Calculations on BaO [P42/mmc] with r²SCAN yield a net spin moment of 0.0 μ_B/atom.
Calculations on trigonal MgCa2I6 [P-31m] with HSE yield a calculated minimum vertical gap between the valence and conduction bands of 3.62 eV and a calculated E_g (with SOC) of 3.15 eV.
With r²SCAN, we obtain for In3WO6 [R-3] a density of 5.95 g/cm³, a ΔE vs. competing phases of 103 meV per atom and an atomization energy per atom of 4.99 eV/atom.
With r²SCAN, we obtain for CaCo2P2 [I4/mmm] a net spin moment of 0.3 μ_B/atom.
Calculations on monoclinic AlCuYP [P2_1/m] with r2SCAN+rVV10 yield a net spin moment of 0.0 μ_B/atom.
Calculations on triclinic Zr2SiO6 [P-1] with r²SCAN yield a calculated electronic band gap of 4.0 eV.
Calculations on hexagonal Rh4FeCu3O9 [P-6m2] with r2SCAN+U yield a density of 6.76 g/cm³ and a ΔE vs. competing phases of 24 meV per atom.
Calculations on hexagonal SnZn3O5 [P6_3/mmc] with r2SCAN+rVV10 yield a density of 5.60 g/cm³, a ΔE vs. competing phases of 194 meV per atom and an atomization energy per atom of 4.10 eV/atom.
Calculations on cubic Sn2ClF3 [P2_13] with HSE yield a calculated minimum vertical gap between the valence and conduction bands of 4.56 eV.
With r2SCAN+rVV10, we obtain for monoclinic IrO5As [C2/c] a volume of 13 Å3/atom.
With GGA-PBEsol, we obtain for the (100) surface of PrH3 [C2/m] (remark: perhaps lowered by a distortion) an E_surf of 0.9 J m-2.
Calculations on monoclinic Nb2SiO5 [C2/c] with r²SCAN yield a density of 5.09 g/cm³, a ΔE vs. competing phases of 59 meV per atom and an atomization energy per atom of 6.66 eV/atom.